DFT results

With r2SCAN+rVV10, we obtain for the band of the Si-O stretch of O bonded to Ru and Si (one mode per cell) at the reacting site before the step O-Ru(C5H5)* + HCOOH → O-Ru(O2CH)* + CpH (earlier: RuCp2 binds at O-H and loses Cp as CpH) on SiO$_2$(101) (α-cristobalite, 4.9 single silanols/nm²) (simulation cell of 1.6 nm²) (remark: such values missed their lab check in r2SCAN+rVV10) a vibrational frequency in the harmonic approximation of 1017 cm⁻¹ and a harmonic wavenumber after deuteration (H → D) of 1016 cm⁻¹.